First-principles data

Calculations on Cu diffusion along the coherent interface of Al(111) with Ti-terminated TiN(111) (matched at 1:1 surface cells, rotated by 0°, TiN strained by -5.6% and -5.6%) with r2SCAN (remark: this method missed its lab check; an idealized interface) yield a diffusion barrier of the Cu_AlV_Al pair along [-101] of 0.55 eV and a diffusion barrier of the Cu_AlV_Al pair along [1-21] of 0.55 eV.
With RPBE, we obtain for Cu diffusion along the Σ13 (510)[001] symmetric tilt grain boundary in fcc Al (remark: the same calculation in r2SCAN missed its lab check) a diffusion barrier of the Cu_AlV_Al pair along [001] of 0.67 eV, a diffusion barrier of the Cu_AlV_Al pair along [1-50] of 1.16 eV and an E_m of the Cu interstitial/interstitialcy along [001] of 0.26 eV.